With PET-MAD-S 1.6 (machine-learned potential), we obtain for hexagonal CoTiSi [P-62m, No. 189] (uniaxial strain ε = -1.2% along [11-20]) a strain energy E_s of 1.361 meV per atom and a uniaxial stress σ (positive in tension) of -2.781 GPa.
With PET-OMat-S (machine-learned potential), we obtain for monoclinic InKS [P2₁/m, No. 11] (+1% biaxial strain parallel to (001)) a strain energy E_s of 0.455 meV per atom and an avg. in-plane stress (+ = tension) of 0.194 GPa.
With DFT-r2SCAN, we obtain for orthorhombic InRbSe [Cmcm, No. 63] (uniaxial strain ε = +1% along [010]) a strain energy E_s of 0.431 meV per atom and a uniaxial stress σ (positive in tension) of 0.403 GPa.
Calculations on cubic boron nitride (sheared by +1.5% between the [110] and [001] axes) with DFT-r2SCAN yield a strain energy E_s of 1.929 meV per atom and a shear stress of 7.010 GPa.
With DFT-r2SCAN, we obtain for tetragonal BaZrO₃ (BZO) [I4/mcm, No. 140] (sheared by +4.5% between the [110] and [001] axes) a strain energy E_s of 8.401 meV per atom and a shear stress of 4.053 GPa.
With PET-OMat-S (machine-learned potential), we obtain for trigonal Zn₅MgTe₆ [P3m1, No. 156] (under biaxial strain of +1.6% in the (10-10) plane, other dimensions fixed) a strain energy E_s of 4.385 meV per atom and an avg. in-plane stress (+ = tension) of 1.421 GPa.
Calculations on titanite-type CaGe₂O₅ [C2/c, No. 15] (uniaxial strain ε = -1% along [010]) with PET-OMat-S (machine-learned potential) yield a strain energy E_s of 0.851 meV per atom and a uniaxial stress σ (positive in tension) of -2.307 GPa.
With r2SCAN+rVV10, we obtain for Be2SnSiAs4 [I-4] (+0.8% biaxial strain in the (110) plane) a strain energy E_s of 1.416 meV per atom and an avg. in-plane stress (+ = tension) of 1.379 GPa.